Simulation summary

Calculations on N at the coincidence interface of Ru(0001) with Ti-terminated TiN(111) (most stable site, one solute atom per 1.01 nm², matched at 16:13 surface cells, rotated by 13.9°, TiN strained by 0.3% and 0.3%) with r²SCAN (remark: an idealized interface, with no sites tried inside the TiN) yield a shortest N-Ru distance from the solute of 1.94 angstrom, a shortest N-Ti distance from the solute of 2.01 angstrom, a q_Bader of the N solute of -1.41 e and a Voronoi volume of the N solute of 8.6 Å³.
With r²SCAN, we obtain for N at the coincidence boundary between Cu (111) and Ru (0001) (most stable site, one solute atom per 0.72 nm², matched at 13:12 surface cells, rotated by 16.1°, Ru strained by -2.7% and -2.7%) (remark: an idealized interface, with no sites tried inside the Ru) a shortest N-Ru distance from the solute of 1.95 angstrom, a shortest N-Cu distance from the solute of 1.97 angstrom, a q_Bader of the N solute of -1.11 e and a Voronoi volume of the N solute of 8.4 Å³.